Simulation summary

Crystal & Symmetry & Functional & Formation energy [eV per atom] \\
\hline
Li$_2$MgCl$_4$ & Cmmm & HSE06 & -1.96 \\
Ir3Ga & P4/mmm & PBEsol & -0.10 \\